Calculated properties

According to r2SCAN, InGa4AlN6 (space group Pmm2) has a volume of 11.9 Å³ per atom.
At the CHGNet 0.3.0 (machine-learned potential) level, CdGd3O (space group R-3m) shows a volume of 23.8 Å³ per atom.
At the PET-OMAD-S (machine-learned potential) level, CaCu2O3 (space group Pmmn) shows a volume of 12.1 Å³ per atom.
According to PBEsol, TiInBr6 (space group R-3) has a volume of 27.6 Å³ per atom.
According to PBEsol, Sr2Mg2SiGe (space group Pmc21) has a volume of 24.9 Å³ per atom.
At the HSE06 level, ErPdAs2 (space group P4/nmm) (remark: not the ground state) shows a volume of 19.9 Å³ per atom.
At the PET-OMat-S (machine-learned potential) level, Pb4ZnS3Se2 (space group I4mm) shows a volume of 26.8 Å³ per atom.
According to AM05, V3Cu (space group Cmmm) has a volume of 12.5 Å³ per atom.